Calculated properties

[rev-vdW-DF2] graphite (carbon) in No. 194, (0001)-plane biaxial strain: -0.5%: a-axis lattice constant = 2.453 angstrom, unit-cell edge length c = 6.632 angstrom, theoretical density = 2.308 g/cm3, mean NN distance = 1.416 angstrom, minimum distance from C to its nearest neighbors = 1.416 angstrom, longest C bond length in the first coordination shell = 1.416 angstrom; vs lab value: unstrained C (graphite, hP4, P63/mmc): a = 2.461, c = 6.709 Å (298 K); unstrained C (hexagonal, P63/mmc): density 2.26 g/cm³ (293 K)
[SevenNet-l3i5 (machine-learned potential)] cubic Mn3Ga in No. 225 (remark: not the ground state): atomic volume = 12.0 Å³ per atom